First-principles data

We ran PBEsol+U on Sc$_2$V$_2$O$_7$ (C2/m, monoclinic) and found that its largest on-site spin moment is 1.079 μ_B.
When Ca$_2$CoCuN$_2$ (Pmmm, orthorhombic) is calculated with optPBE-vdW, the largest on-site spin moment is 1.031 μ_B.
We ran DFT-r2SCAN on MoOCl$_3$ (C2, monoclinic) (remark: doubtful: the result may have an error that comes from the set-up or the analysis) and found that its largest on-site spin moment is 0.466 μ_B.
When MnCr2O8 (P-3) is calculated with r2SCAN+rVV10, the largest on-site spin moment is 2.514 μ_B.